Compound  System  Functional  Remark  log10 θeq of the intact molecule at 250 °C, neglecting reactions
methylated amorphous SiO2 (a model of SiOCH), with 2.8 Si-CH3 and 1.4 OH per nm²  tris(acetylacetonato)ruthenium adsorbed on a full inhibitor layer of bis(dimethylamino)dimethylsilane (bound by SiMe2(NMe2)2 + H* → SiC4H12N* + C2H7N; 0.7 per nm²), 1.45 nm² cell, gas at 10 Pa  transition-state theory on rev-vdW-DF2//r2SCAN+rVV10  not checked against measurements; crowded by its periodic images; one patch of a glass that a learned potential made; the slab may have a lower form; with estimated vibrations  -7.2